Within EAM (force field), CoAg in P6$_3$/mmc (remark: without LO-TO splitting) is found to have a top zone-centre optical mode of 236 cm-1. Within MACE-MPA-0 (machine-learned potential), ZnHfSi$_2$O$_7$ in C2 (remark: without LO-TO splitting) is found to have a top zone-centre optical mode of 1067 cm-1.